fluorite-type PtSn$_{2}$, (3 1 1)-oriented surface, 9.7 Å film by PET-OMAD-S (machine-learned potential) -> surface energy 0.88 J/m²
VRu$_{2}$Zn (space group Immm) by hybrid DFT (HSE06) -> density of states within about 0.4 eV of the Fermi level 0.644 states/eV per atom